DFT results

formula, symmetry, method, computed least direct gap [eV]
Ni7O8, "Fm-3m, #225", r2SCAN+U+rVV10, 1.86
monoclinic InTaO4, -, HSE06, 5.53
LaAg3S3, "R-3, #148", r2SCAN, 1.66
CsCrO3Cl, P21/c, HSE06, 4.41